Task: estimate the r2SCAN+rVV10 result for a surface O atom (bonded to 2 Hf, and to Si of the adsorbate; 0.6 Å below the adsorbate-free surface's top heavy atom) beside intact adsorbed (3-aminopropyl)triethoxysilane on hydroxyl-covered monoclinic HfO$_2$($\bar{1}$11) with OH densities of 2.3 nm⁻² (terminal) and 2.3 nm⁻² (bridging) (θ = 0.76 nm⁻²) (remark: partly dissociated, with a bond stretched by over 18%; a bond of the surface opens).
Answer: shortest bond length O-Hf 2.11 Å, longest bond length O-Hf 2.22 Å and bond length O-Si (to the adsorbate) 1.68 Å